Computed values

Formula  Space group  Case  Functional  Remark  Result
AgCuAl2Se4  I-42m  point defect Gd_Ag  r2SCAN with HSE06 band edges  -  zero-phonon transition energy for hole capture by the q = 0 defect 0.94 eV; structural relaxation energy after a defect of charge 0 captures a hole 0.58 eV; average phonon energy for hole capture in charge state 0 24 meV; lower bound on the HR factor for hole capture at charge 0 24.4; classical NMP hole-capture barrier (initial charge state 0) 0.06 eV
4H-carborundum  -  nearest-neighbor Mg_Si–P_C pair  HSE06  another spin is within 0.1 eV  total magnetization for charge state q = +2 3 Bohr magnetons; total magnetization for charge state q = +1 2 Bohr magnetons
β-LiAsSe2  -  point defect F_Se, Wyckoff site 4a, (x, y, z) = (0.01, 0.26, 0.52), atomic chemical potentials minimizing the defect formation energy  r2SCAN with HSE06 band edges  -  defect formation energy E^f for a mid-gap Fermi level 1.59 eV
H-type lanthanum pyrosilicate  -  point defect Al_Si, most favourable growth environment for this defect, position 2i, (x, y, z) = (0.16, 0.19, 0.41)  r2SCAN with HSE06 band edges  -  formation energy at the VBM for charge state +1 1.31 eV; formation energy at the VBM for charge state 0 1.71 eV; formation energy at the VBM for charge state -1 3.10 eV
HfZrO4 (hafnium zirconate)  Pc  nearest-neighbor V_O–V_O pair, compositionally ordered alloy  r2SCAN  -  charge-state transition level (2+/4+) referenced to the VBM 2.89 eV; charge-state transition level (+/2+) referenced to the VBM 3.00 eV; charge-state transition level (0/+) referenced to the VBM 3.15 eV; charge-state transition level (2-/0) referenced to the VBM 4.13 eV; charge-state transition level (4-/2-) referenced to the VBM 4.45 eV
AgZn2InTe4  I-42m  (101) surface, ending in half a plane of Ag over Te  r2SCAN+rVV10  -  E_surf 0.48 J m-2
Hf2ON2  P1  point defect C_O, site 1a: 0.24 0.78 0.74  r2SCAN with HSE06 band edges  further charges may be stable  number of unpaired spins in charge state 0 0.00; number of unpaired spins in charge state -1 1; number of unpaired spins in charge state -2 0.00
YRh3C  Pm-3m  (110) surface, 2 Rh termination above YRhC  r2SCAN  -  work function 4.01 eV